DFT results

According to r²SCAN, C on Ge's site next to N on Ge's site in diamond-cubic Ge [Fd-3m] (net spin 1 μB at charge 0 and 0 μB at charge -1) has a ΔQ in the one-dimensional configuration coordinate diagram (0/-1) of 1.39 amu^½ Å and a maximum ionic displacement between the 0 and -1 charge states of 0.11 Å.
According to DD-r²SCAN, Mg on Hf's site next to interstitial H in HfZrO4 [Pc] (net spin 0 μB at charge +1 and 1 μB at charge 0) (remark: one charge is never the lowest (negative U)) has a ΔQ in the one-dimensional configuration coordinate diagram (+1/0) of 5.61 amu^½ Å and a maximum ionic displacement between the +1 and 0 charge states of 0.96 Å.
According to HSE, a pair made of a Si vacancy and S at the C position in 4H-SiC (hexagonal C site plus cubic (k) Si site, M(q = 0) = 2 μ_B, M(q = -1) = 1 μ_B) (remark: the spin is unsure) has a ΔQ in the one-dimensional configuration coordinate diagram (0/-1) of 0.79 amu^½ Å and a maximum ionic displacement between the 0 and -1 charge states of 0.07 Å.
According to HISS, a pair made of an Al vacancy and Ca at the Al position in w-AlN (total spin moment of 1 μB in the +1 charge state and 0 μB in the 0 charge state) (remark: the same atoms are lower as another defect) has a ΔQ in the one-dimensional configuration coordinate diagram (+1/0) of 1.48 amu^½ Å and a maximum ionic displacement between the +1 and 0 charge states of 0.12 Å.
At the HISS level, a pair made of an O vacancy and Si at the Hf position in m-HfO2 (on O bonded to 3 Hf at 2.08 Å on average, magnetization 1 μB per cell at charge +1 and 0 μB per cell at charge 0, not the lowest-energy form at charge +1) (remark: one charge is never the lowest (negative U)) shows a ΔQ in the one-dimensional configuration coordinate diagram (+1/0) of 3.49 amu^½ Å and a maximum ionic displacement between the +1 and 0 charge states of 0.36 Å.
At the DD-r²SCAN level, a pair made of an In vacancy and a Ga antisite on the Zn site in InGaZnO4 [P2/m] (cation-ordered structure, In site coordinated by 6 O, average distance 2.19 Å, total magnetic moment 1 μB for q = -1 and 0 μB for q = -2) shows a ΔQ in the one-dimensional configuration coordinate diagram (-1/-2) of 3.05 amu^½ Å and a maximum ionic displacement between the -1 and -2 charge states of 0.20 Å.
At the DD-r²SCAN level, a pair made of Sc at the Ga position and Li at the Ga position in wurtzite GaN [P6_3mc] (total spin moment of 3 μB in the +1 charge state and 2 μB in the 0 charge state) (remark: the same atoms are lower as another defect; the spin is unsure) shows a ΔQ in the one-dimensional configuration coordinate diagram (+1/0) of 1.89 amu^½ Å and a maximum ionic displacement between the +1 and 0 charge states of 0.16 Å.
According to DD-r²SCAN, Ni on Ti's site in anatase TiO2 [I41/amd] (net spin 1 μB at charge -1 and 2 μB at charge -2) has a ΔQ in the one-dimensional configuration coordinate diagram (-1/-2) of 1.93 amu^½ Å and a maximum ionic displacement between the -1 and -2 charge states of 0.24 Å.
According to DD-r²SCAN, a pair made of an interstitial Li atom and N at the O position in α-quartz SiO2 (total spin moment of 1 μB in the -1 charge state and 0 μB in the -2 charge state, with a metastable structure in the -1 charge state) (remark: one charge is never the lowest (negative U); the pair isn't bound at some charges) has a ΔQ in the one-dimensional configuration coordinate diagram (-1/-2) of 10.74 amu^½ Å and a maximum ionic displacement between the -1 and -2 charge states of 1.23 Å.